DFT results

r²SCAN+rVV10 gives the band of the O-H stretch of OH bonded to Si (one mode per cell) at the reacting site after the step O-SiMe3* + BCl3 → O-BCl2* + SiMe3Cl (earlier: SiMe3(NMe2) binds at O-H and loses NMe2 as HNMe2) on α-cristobalite SiO2(101) with 4.9 single silanols per nm² (1.6 nm² cell) (remark: the product may have lower forms) a mean length of the stretching bonds of 0.962 Å and a Cartesian force constant between the bond's two atoms (along the bond) of 49.7 eV/Å².